[PET-OMat-S (machine-learned potential)] ordered SnCd₂Se₁.₅Te₁.₅ in No. 8 (remark: without LO-TO splitting): highest phonon wavenumber at q = 0 (without LO–TO splitting) = 173 1/cm
[HISS] V3MoC4 in Imma: theoretical E_gap = 0.00 eV
[DFT (r2SCAN)] Ba-Mg-Cu-Bi compound Ba₃Mg₂Cu₂Bi₄ in No. 164, -1% equibiaxial strain in (0001): cell volume per atom = 31.8 Å³ per atom
[DFT-LDA] barium magnesium gold arsenide (BaMgAu₂As₂) in No. 164 (remark: doubtful: it includes the strain energy of another functional's geometry): ΔEf = -0.66 eV/atom